First-principles data

* orthorhombic Al₂SiO₅ [No. 63]: PET-MAD-S 1.6+D3(BJ) (machine-learned potential) bulk elastic modulus 230 GPa [observed: Al2SiO5 (sillimanite, Pnma): bulk modulus = 164 GPa (298 K)]
* rhombohedral In₇P₅As₂ [No. 160], +0.5% biaxial strain in the (0001) plane: PBE strain along the (0001) plane normal -0.277 %
* BiSi3 [Im-3m], +2% biaxial strain in the (001) plane, other dimensions held: LDA (VWN) (remark: doubtful) mean magnitude of the group velocity on the Fermi surface 8.780 10⁵ m/s
* monoclinic ZnNiSi₂O₆ [No. 15]: PBEsol net magnetization 0.2 μB/atom
* GeSnCSe [R3m], at 2 GPa: r2SCAN average volume per atom 19 Å^3/atom
* tetragonal Ga₄Sn₃Ge [No. 121]: PBEsol ρ 6.836 g/cc, average nearest-neighbour interatomic distance 2.688 angstrom, a-axis length 7.574 angstrom, lattice constant c 5.993 angstrom, ⟨d_NN⟩ (Ge site, 10-fold coordination) 3.116 angstrom
* trigonal GeBiSb₃Te₇ [No. 156]: rev-vdW-DF2 average volume per atom 32 Å^3/atom
* NiAs-type aluminum arsenide: MACE-MPA-0 (machine-learned potential) elastic-constant Debye temperature T_D 347.5 K [observed: AlAs (F-43m): Debye temperature = 416 K (single crystal)]